r2SCAN meta-GGA run on substitutional Zn at the Al site of the Σ5 (310)[001] symmetric tilt grain boundary in CsCl-type RhAl, most stable site, one solute atom per 0.84 nm² finished: shortest Zn-Al distance from the solute = 2.50 Å, shortest Zn-Rh distance from the solute = 2.56 Å, Voronoi volume of the Zn solute = 14.4 Å³